VNiGa [P63/mmc] by DFT (r2SCAN) → crystal elongation from the Wulff construction 1, ECS flatness 1.22, area fraction of the dominant facet family in the Wulff shape 42 %, weighted surface energy of the Wulff shape 1.91 J/m2, formation energy of a 5-nanometer particle -0.151 eV/atom, equilibrium morphology sphericity 0.94
Hf3SiN [Cmcm] by DFT (r2SCAN) → crystal elongation from the Wulff construction 1.18, ECS flatness 1.03, area fraction of the dominant facet family in the Wulff shape 52 %, weighted surface energy of the Wulff shape 2.055 J/m2, formation energy of a 5-nanometer particle -0.978 eV/atom, equilibrium morphology sphericity 0.91
orthorhombic YTa3C4 [Cmmm] by DFT (r2SCAN) → crystal elongation from the Wulff construction 1.08, ECS flatness 1.01, weighted surface energy of the Wulff shape 1.434 J/m2, formation energy of a 5-nanometer particle -0.478 eV/atom, equilibrium morphology sphericity 0.81
Y3ZnN [Pnma] by DFT (r2SCAN) → crystal elongation from the Wulff construction 1.01, ECS flatness 1.02, area fraction of the dominant facet family in the Wulff shape 28 %, weighted surface energy of the Wulff shape 1.36 J/m2, formation energy of a 5-nanometer particle -0.749 eV/atom, equilibrium morphology sphericity 0.95